Simulation summary

* Cu₂Si (copper silicide) (Cmcm): PET-MAD-S 1.6 (machine-learned potential) shear modulus (Hill average) 30.81 GPa, Young's modulus (Hill average) 85.81 GPa, energy relative to the P-62m structure 18.53 meV/atom, Poisson's ratio (Hill average) 0.393, longitudinal speed of sound in a polycrystal 4.913 km/s, transverse speed of sound in a polycrystal 2.066 km/s
* RbNa₂As (rubidium sodium arsenide) (R3̄m): SevenNet-0 (machine-learned potential) (remark: doubtful: it relaxed to a cell whose proportions differ from the given one's by over 8%) shear modulus (Hill average) 8.98 GPa, Young's modulus (Hill average) 22.36 GPa, elastic constant C11 43.58 GPa, elastic constant C12 11.44 GPa, elastic constant C13 3.24 GPa, elastic constant C33 20.31 GPa
* ordered Ta₁.₅Nb₂.₅Au (Amm2): PET-OMat-S (machine-learned potential) shear modulus (Hill average) 37.31 GPa, Young's modulus (Hill average) 104.3 GPa, highest zone-centre vibration of the computed cell 213.2 cm⁻¹, energy of mixing from Ta4Au and Nb4Au in the Fmmm structure -1.762 meV/atom, Poisson's ratio (Hill average) 0.398, longitudinal speed of sound in a polycrystal 4.144 km/s
* ordered InP₀.₂Sb₀.₈ (I4̄): DFT (PBEsol) shear modulus (Hill average) 22.27 GPa, Young's modulus (Hill average) 57.62 GPa, elastic constant C11 71.38 GPa, elastic constant C12 31.29 GPa, elastic constant C13 36.62 GPa, elastic constant C33 66.63 GPa
* Mg4ZnSn (P4/mmm): PET-OMAD-S (machine-learned potential) shear modulus (Hill average) 16.39 GPa, Young's modulus (Hill average) 43.45 GPa, elastic constant C11 64.34 GPa, elastic constant C12 27.46 GPa, elastic constant C13 30.93 GPa, elastic constant C33 66.82 GPa
* LiScPtSn intermetallic (F4̄3m): PET-OMAD-S (machine-learned potential) shear modulus (Hill average) 51.17 GPa, Young's modulus (Hill average) 132.6 GPa, elastic constant C11 140.9 GPa, elastic constant C12 92.11 GPa, elastic constant C44 83.59 GPa, Poisson's ratio (Hill average) 0.296
* MgPSe2Br (C2/m): PET-OMat-S (machine-learned potential) shear modulus (Hill average) 9.61 GPa, Young's modulus (Hill average) 23.34 GPa, Poisson's ratio (Hill average) 0.215, longitudinal speed of sound in a polycrystal 2.681 km/s, transverse speed of sound in a polycrystal 1.616 km/s, elastic Debye temperature 178.5 K
* Mn₂RuC₆As₆ (P3̄1m): DFT (PBEsol) shear modulus (Hill average) 4.47 GPa, Young's modulus (Hill average) 12.55 GPa, elastic constant C11 37.71 GPa, elastic constant C12 23.88 GPa, elastic constant C13 15.36 GPa, elastic constant C33 23.25 GPa
* Ca₂BN₂H (R3̄m): DFT (PBEsol) shear modulus (Hill average) 18.20 GPa, Young's modulus (Hill average) 48.70 GPa, elastic constant C11 91.50 GPa, elastic constant C12 52.83 GPa, elastic constant C13 28.45 GPa
* ordered Cd₀.₂Zn₀.₈O (I4̄m2): MACE-MPA-0 (machine-learned potential) shear modulus (Hill average) 33.52 GPa, Young's modulus (Hill average) 91.79 GPa, elastic constant C11 180.3 GPa, elastic constant C12 65.15 GPa, elastic constant C13 105.2 GPa, elastic constant C33 141.3 GPa
* ordered Hg₀.₂₅Cd₀.₂₅Zn₀.₅Te (P4̄m2): PET-OMat-S (machine-learned potential) shear modulus (Hill average) 17.00 GPa, Young's modulus (Hill average) 44.34 GPa, elastic constant C11 63.64 GPa, elastic constant C12 18.02 GPa, elastic constant C13 31.14 GPa, elastic constant C33 51.98 GPa
* CaZrIr₂ intermetallic (P4/mmm): DFT (PBEsol) shear modulus (Hill average) 56.09 GPa, Young's modulus (Hill average) 147.2 GPa, elastic constant C11 201.7 GPa, elastic constant C12 95.68 GPa, elastic constant C13 101.1 GPa, elastic constant C33 179.7 GPa
* MgY₂HfO₆ (magnesium yttrium hafnium oxide) (R3): DFT (PBEsol) shear modulus (Hill average) 69.57 GPa, Young's modulus (Hill average) 178.3 GPa, elastic constant C11 274.6 GPa, elastic constant C12 131.8 GPa, elastic constant C13 75.40 GPa, elastic constant C33 168.6 GPa
* BaZn₃Ga intermetallic (I4mm): PET-OMat-S (machine-learned potential) shear modulus (Hill average) 18.25 GPa, Young's modulus (Hill average) 47.88 GPa, elastic constant C11 80.02 GPa, elastic constant C12 13.07 GPa, elastic constant C13 34.89 GPa, elastic constant C33 56.03 GPa
* CoRh2In (Fm-3m): MACE-MPA-0 (machine-learned potential) shear modulus (Hill average) 37.01 GPa, Young's modulus (Hill average) 103.7 GPa, elastic constant C11 182.9 GPa, elastic constant C12 171.1 GPa, elastic constant C44 96.73 GPa, Poisson's ratio (Hill average) 0.401
* NaLa₂TaS₄O₂ (P1): DFT (PBEsol) shear modulus (Hill average) 19.87 GPa, Young's modulus (Hill average) 52.15 GPa, highest zone-centre vibration of the computed cell 632.0 cm⁻¹, Poisson's ratio (Hill average) 0.312, longitudinal speed of sound in a polycrystal 3.772 km/s, transverse speed of sound in a polycrystal 1.972 km/s